{"formula": "cubic MnRhSb", "sg": "F-43m", "experimental value": "saturation moment per atom 1.21 μB (C1_b half-Heusler)", "xc": "mBEEF", "net magnetic moment μ [μB/atom]": 1.26}